Computed values

formula	functional	energy change from the start [eV]
Si: the Si(001) surface with 2 Cl and 1 Si added, structure ee4ff9	PBEsol	-0.48